When Mg:HfO2 in the antipolar Pbca phase, 3.12 cation% Mg, with compensating V_O on 1.56% of O sites (zero stress, one Hf31MgO63 special quasirandom structure (SQS)) is calculated with DFT-LDA (remark: not checked against measurements), the energy above the polar orthorhombic phase (Pca2_1) is -15.2 meV per formula unit.